Calculated properties

| formula | case | functional | remark | QCC C_Q for In-115 [MHz] | electric field gradient asymmetry parameter |
|---|---|---|---|---|---|
| amorphous InGaZnO4 | In atom (bonded to 5 O; 3.45 Å from the defect) at an O vacancy (charge +2; the missing O was bonded to 1 Ga and 3 Zn; nearest metals Zn at 2.1 Å, Zn at 2.6 Å, Zn at 2.7 Å, Ga at 2.9 Å and In at 3.5 Å) | r2SCAN | such values missed their lab check, which had only other elements; a learned potential made the glass; the sign means little, as η is near 1 | -96 | 0.90 |